Simulation summary

When a 5-layer stack of MoS2 in AbA BcB CbC AcA CbC stacking (anion positions in capital letters, lowest atomic plane first) is calculated with r2SCAN+rVV10, the lattice constant set equal to that of the freestanding monolayer is 3.171 Å. When 5L-WS₂ in the AbA/CaC/AcA/CbC/BcB stacking configuration (anion positions in capital letters, lowest atomic plane first) is calculated with rev-vdW-DF2 (remark: not checked against measurements), the lattice constant set equal to that of the freestanding monolayer is 3.170 Å, the interlayer binding energy per van der Waals gap is 22.71 meV/Å², the potential step (top vacuum minus bottom vacuum) is -0.1 mV and the out-of-plane polarization P_2D (positive upward) is -0.001 pC/m. When a 5-layer stack of BN in Ab Ca Bc Cb Bc stacking (anion positions in capital letters, lowest atomic plane first) is calculated with r2SCAN+rVV10, the lattice constant set equal to that of the freestanding monolayer is 2.498 Å. When multilayer WSe₂ with 4 layers ordered AbA, BcB, AbA, BaB from the bottom up (anion positions in capital letters, lowest atomic plane first) is calculated with LDA (remark: not checked against measurements), the lattice constant set equal to that of the freestanding monolayer is 3.252 Å, the potential step (top vacuum minus bottom vacuum) is -1.0 mV and the out-of-plane polarization P_2D (positive upward) is -0.009 pC/m. We ran optB86b-vdW on a parallel bilayer of WS2 on MoS2 sliding from AbA BcB to AbA CaC stacking (site letters run upward, cations lowercase and anions uppercase, layers constrained to equal in-plane lattice constants) (remark: not checked against measurements) and found that its lattice const. is 3.165 Å, its electrostatic potential step change (top − bottom, in vacuum) is 115.9 mV and its magnitude of ΔP_2D/2 on switching (out-of-plane dipole per unit area) is 0.513 pC/m. When a parallel bilayer of H-MoTe2 sliding from AbA BcB to AbA CaC stacking (at +2% biaxial strain, sites lettered from the bottom, anions in capitals) is calculated with r2SCAN+rVV10 (remark: not checked against measurements), the lattice constant (fixed at the monolayer value under this strain) is 3.607 Å, the electrostatic potential step change (top − bottom, in vacuum) is 122.3 mV, the magnitude of ΔP_2D/2 on switching (out-of-plane dipole per unit area) is 0.541 pC/m, the interlayer binding energy is 20.73 meV/Å², the energy barrier to lateral sliding of the layers is 20.56 meV per unit cell and the E_barrier/A for interlayer sliding is 1.824 meV/Å².